Computed values

Gd3HgC in Pm-3m
functional: DFT-r2SCAN
E_form: -0.42 eV/atom

NaYSi4 in I-4m2
functional: DFT-r2SCAN
atomic volume: 19.6 A^3/atom

CdIn2GeN4 in Pmn2_1
functional: r²SCAN+rVV10
magnetization M: 0.00 μB per atom

La6CoPd2 in P-62m
functional: DFT-r2SCAN
magnetization M: 0.00 μB per atom

C54 TiSi2 in Fddd, (101) surface
functional: DFT-PBEsol
vacuum work function: 4.93 eV
lab value: TiSi2 (Fddd): work function 3.95 eV

Sc2Zr3Ge4 in P41212, (101) surface
functional: DFT-r2SCAN
surface formation energy: 1.52 J m⁻²

Ti3Sn7O20 in Cmmm
functional: DFT-r2SCAN
E_form: -2.28 eV/atom

HfVGa in Imma
functional: r²SCAN+rVV10
surface energy weighted by Wulff facet area fractions: 2.278 J m⁻²
equilibrium crystal shape (ECS) flatness: 1.03
elongation of the equilibrium crystal shape: 1.01
sphericity of the Wulff shape: 0.97
formation energy E_f of 5 nm NPs: -0.118 eV/atom